First-principles data

| formula | symmetry | system | method | remark | result |
|---|---|---|---|---|---|
| zinc-blende GaAs | F-43m | Ga on As's site next to Si on As's site, in its lowest form at each charge | DD-r2SCAN | the spin is unsure | relaxation volume of the defect with charge +1, electron chemical potential at the VBM 6.1 Å^3; Ω_rel for q = +1 with E_F at the conduction-band minimum 24.4 Å^3; minimum dE_f/dε over defect orientations for biaxial tensile strain in the (001) plane, q = +1, E_F at the VBM -51 meV/%; largest (most positive) strain derivative of the formation energy among defect orientations, (001) biaxial tension, charge state +1, Fermi level at the valence band maximum 3 meV/%; rate of change of the formation energy with uniaxial-stress tensile strain along [110], q = +1, Fermi energy at the valence band edge, lowest value over orientations -35 meV/%; strain coefficient of the formation energy (tension positive) for uniaxial loading along [110] with free lateral relaxation, most positive over orientations, charge +1, Fermi level at E_V 37 meV/% |
| aluminum nitride (AlN) | - | (Sc_Al–Va_N) defect complex, in its lowest form at each charge | DD-r2SCAN | not checked against measurements | relaxation volume of the defect with charge +1, electron chemical potential at the VBM 4.6 Å^3; Ω_rel for q = +1 with E_F at the conduction-band minimum 11.6 Å^3; dE_f/dε_∥ ((001) biaxial strain, tension positive, charge state +1, E_F = E_VBM) -56 meV/%; rate of change of the formation energy with uniaxial-stress tensile strain along [100], q = +1, Fermi energy at the valence band edge, lowest value over orientations -30 meV/%; strain coefficient of the formation energy (tension positive) for uniaxial loading along [100] with free lateral relaxation, most positive over orientations, charge +1, Fermi level at E_V 1 meV/% |
| gallium nitride (GaN) | - | (Mn_Ga–H_i) defect complex, in its lowest form at each charge | r2SCAN meta-GGA | not checked against measurements | relaxation volume of the defect with charge +1, electron chemical potential at the VBM 7.4 Å^3; Ω_rel for q = +1 with E_F at the conduction-band minimum 13.2 Å^3; dE_f/dε_∥ ((001) biaxial strain, tension positive, charge state +1, E_F = E_VBM) -128 meV/%; rate of change of the formation energy with uniaxial-stress tensile strain along [100], q = +1, Fermi energy at the valence band edge, lowest value over orientations -89 meV/%; strain coefficient of the formation energy (tension positive) for uniaxial loading along [100] with free lateral relaxation, most positive over orientations, charge +1, Fermi level at E_V -21 meV/% |
| rock-salt TaC | Fm-3m | Au on Ta's site | r2SCAN meta-GGA | not checked against measurements | defect relaxation volume 4.4 Å^3; strain derivative of the formation energy under tensile biaxial strain in the (001) plane -151 meV/%; ∂E_form/∂ε for [100] uniaxial loading with free lateral relaxation, tensile strain positive -64 meV/% |
| Al2 Lu1 | Fd-3m, no. 227 | (C_i–Va_Lu) defect complex | r2SCAN meta-GGA | a host atom left its site as it relaxed | defect relaxation volume (192-site supercell) 2.1 Å^3; d_min(defect–Al) 2.07 Å; separation between the C defect and the vacancy center 1.71 Å |
| Ta | Im-3m | In on Ta's site next to a vacancy of Ta, in the lowest form on its migration path | RPBE | a rival form or path lies close; the same calculation in PBEsol missed its lab check | defect relaxation volume -4.8 Å^3 |
| cubic Y2O3 | Ia-3 | Zr on Y's site next to a vacancy of O, in its lowest form at each charge | r2SCAN meta-GGA | not checked against measurements | relaxation volume of the defect with charge 0 -2.9 Å^3 |
| alpha-quartz SiO2 | P3221 | B on Si's site next to Ga on Si's site, in its lowest form at each charge | r2SCAN meta-GGA | not checked against measurements | relaxation volume of the defect with charge -1, electron chemical potential at the VBM -3.4 Å^3; Ω_rel for q = -1 with E_F at the conduction-band minimum -18.3 Å^3 |
| zircon-type hafnium silicate | - | Sb_i center, in the lowest form on its migration path | r2SCAN meta-GGA | a rival form or path lies close; not checked against measurements | relaxation volume of the defect with charge +3, electron chemical potential at the VBM 24.5 Å^3; Ω_rel for q = +3 with E_F at the conduction-band minimum 36.4 Å^3 |
| monoclinic hafnium oxide | P21/c, no. 14 | (Mg_Hf–W_Hf) defect complex, in its lowest form at each charge | r2SCAN meta-GGA | not checked against measurements | relaxation volume of the defect with charge -2, electron chemical potential at the VBM 0.2 Å^3; Ω_rel for q = -2 with E_F at the conduction-band minimum -1.5 Å^3 |
| diniobium nitride (Nb2N) | P-31m, no. 162 | F at a vacancy trap on the Nb sublattice, F next to 3 Nb and 3 N | r2SCAN meta-GGA | rough, from a coarse k-mesh | defect relaxation volume -1.4 Å^3 |
| tetragonal germanium dioxide | - | Ir_Ge center, in its lowest form at each charge | DD-r2SCAN | not checked against measurements | relaxation volume of the defect with charge 0 4.7 Å^3 |